formula & space group & system & functional & remark & core-level Mg 2p binding-energy shift (relative to the perfect crystal) [eV] & initial-state part of the Mg 2p shift (relative to the perfect crystal) [eV] & final-state (screening) part of the Mg 2p shift (relative to the perfect crystal) [eV] \\
\hline
MgO & Fm-3m & F on O's site next to a vacancy of O, charge +1, atom: Mg with 4 O at 2.02 to 2.09 Å and 1 F at 2.25 Å, 2.1 Å from the defect & r²SCAN ΔSCF & such values missed their lab check, which had only other elements; the frozen core may make Mg's shifts 10 to 20% too large & 0.28 & 0.69 & -0.41 \\